Crystal & Symmetry & Case & Functional & Remark & Specific surface energy [J m-2] \\
\hline
BaSrMgAs$_{2}$(021) & #36 & - & r2SCAN+rVV10 & may be polar & 0.89 \\
Li2CdTiO4 & I-42m & (101) surface & r2SCAN & - & 1.04 \\
BaPdCd$_{2}$(010) & #63 & - & r2SCAN & - & 0.60 \\
Ca3Mg2Ni13 & R-3m & (11-29) surface & r2SCAN+rVV10 & - & 1.79 \\
AgZnGaTe$_{3}$(310) & #20 & - & r2SCAN & - & 0.29 \\
KBO$_{2}$(10$\bar{1}$1) & #167 & - & r2SCAN+rVV10 & - & 0.45 \\
Cu2InS3 & Fdd2 & (132) surface & r2SCAN & - & 0.56 \\
RbPO$_{2}$F$_{2}$(100) & #62 & - & r2SCAN & - & 0.18 \\
cubic BaSnO$_{3}$(211) & #221 & - & r2SCAN & - & 1.40 \\
HoPt(210) & #62 & - & r2SCAN & - & 1.18 \\
TmNiGe(101) & #62 & spin polarisation off & r2SCAN & - & 1.30 \\
PaPt$_{3}$(10$\bar{1}$2) & #194 & - & r2SCAN & - & 1.69 \\